First-principles data

According to LDA, Al₂AuAg₇Sb (Cm, no. 8) has a density of states within about 0.4 eV of the Fermi level of 0.300 states/eV per atom.
At the PBEsol level, a Pd_Pt center (10-fold site) in Pt₂ScY (P2₁/m, no. 11) (substitution level 1/16) shows a density of states within about 0.4 eV of the Fermi level of 0.537 states/eV per atom.